Computed values

Within revPBE+U, monoclinic Lu2Ru3Fe3Si4 [#10] (cell parameters taken from La2Ru3Fe3Si4) is found to have a magnetic moment per atom of 0.4 μB/atom. tetragonal HfWTi2O8 [#115] (+2% isotropic strain within the (110) plane) was studied in PBE, where its magnetic moment per atom equals 0.1 μB/atom. tetragonal PtPdNi2 [#99] was studied in LDA, where its magnetic moment per atom equals 0.5 μB/atom. Within optB88-vdW+U, tetragonal EuBi3 [#123] is found to have a magnetic moment per atom of 0.0 μB/atom.